r2SCAN+rVV10 predicts that the band of the Si-H stretch of SiH bonded to Cl and two Si (one mode per cell) at the reacting site before the step Cl* + H* → HCl(g) (with both atoms from the first of two neighbouring top atoms that aren't dimerised (SiH-Cl and GeH-H); each site atom also has an outer H) on H/Si(001)-(2×1) (fully covered apart from the reacting sites) (lateral cell size 2.4 nm²) has a harmonic wavenumber of 2164 cm-1, an anharmonic wavenumber (Morse estimate) of 2082 cm-1 and a harmonic wavenumber with D in place of H of 1555 cm-1.

rev-vdW-DF2 gives the band of the Si-O stretch of O bonded to Hf and Si (mixed with the antisymmetric Hf-O stretch of O bonded to Hf and Si; the 3rd highest in wavenumber of 3 such; one mode per cell) at the reacting site after the step O-H* + (O)2HfCl2* → (O)3HfCl* + HCl (earlier: HfCl4 binds at O-H and loses Cl as HCl, then the grafted group loses Cl as HCl to another O-H) on a-SiO₂ with 4.1 surface OH sites per nm² (lateral cell size 1.5 nm²) (remark: such values missed their lab check in r2SCAN+rVV10; one small patch, and a learned potential made the glass; the product may have lower forms) a harmonic wavenumber of 895 cm-1.